{"formula": "zinc-blende InAs", "sg": "F-43m", "case": "Zr substituting for In, 1 in 27", "xc": "SevenNet-0+D3(BJ) (machine-learned potential)", "substitution energy [eV]": -0.4}
{"formula": "SnTiO3", "sg": "P-1", "case": "Ga substituting for Sn, 1 in 6", "xc": "r²SCAN", "substitution energy [eV]": 0.6}
{"formula": "scandium aluminum nitride (Sc2AlN3)", "sg": "Pmmn, orthorhombic", "case": "Zr_{Sc} defect (site 2 of 2), 1 out of 16", "xc": "PET-MAD-S 1.6 (machine-learned potential)", "substitution energy [eV]": 0.4}
{"formula": "D022 TaAl3", "case": "Be_{Al} defect (site 1 of 2), 1 out of 27", "xc": "HSE06", "substitution energy [eV]": 0.6}
{"formula": "vanadium telluride (VTe2)", "sg": "P-3m1, trigonal", "case": "Mn_{V} defect, 1 out of 9", "xc": "rVV10", "substitution energy [eV]": -0.1}
{"formula": "Y4Au3Al intermetallic", "sg": "Pmm2, orthorhombic", "case": "Zn_{Au} defect (site 1 of 3), 1 out of 12", "xc": "MACE-MPA-0 (machine-learned potential)", "substitution energy [eV]": 1.1}
{"formula": "mercury zinc telluride (Hg3Zn4Te7)", "sg": "Cm, monoclinic", "case": "Cd_{Zn} defect (site 4 of 4), 1 out of 12", "xc": "HSE06", "remark": "doubtful: it includes the strain energy of another functional's geometry", "substitution energy [eV]": 0.0}
{"formula": "lutetium manganese selenide (Lu2MnSe4)", "sg": "I41/amd, tetragonal", "case": "Zr_{Lu} defect, 1 out of 8", "xc": "SevenNet-l3i5 (machine-learned potential)", "substitution energy [eV]": 1.1}
{"formula": "vanadium gallium carbide (V4GaC2)", "sg": "Cmcm, orthorhombic", "case": "In_{Ga} defect, 1 out of 6", "xc": "r²SCAN", "substitution energy [eV]": 1.6}
{"formula": "ZrNbZn6", "sg": "P4/mmm", "case": "Mg substituting for Zn (next to 4 Nb and 8 Zn), 1 in 24", "xc": "SevenNet-l3i5 (machine-learned potential)", "substitution energy [eV]": 0.4}
{"formula": "MgAg2InF7 weberite", "case": "Al_{In} defect, 1 out of 4", "xc": "PBEsol", "substitution energy [eV]": -4.3}
{"formula": "barium tin titanium oxide (Ba2SnTiO6)", "sg": "Fm-3m, cubic", "case": "Sc_{Ti} defect, 1 out of 4", "xc": "PBEsol", "substitution energy [eV]": 1.3}